CoO (space group C2) by r2SCAN+U -> density ρ 6.33 g/cc, decomposition energy ΔE_d (compound minus competing phases) 36 meV per atom, density of states at the Fermi energy 0.08 per eV per atom; vs experiment: CoO (Fm-3m): density = 6.44 g/cm³ (single crystal, 298 K)
U2Li9S8 (space group R-3m) by DFT-r2SCAN -> density ρ 3.67 g/cc, decomposition energy ΔE_d (compound minus competing phases) 53 meV per atom, cohesive energy 4.14 eV atom⁻¹, density of states at the Fermi energy 0.30 per eV per atom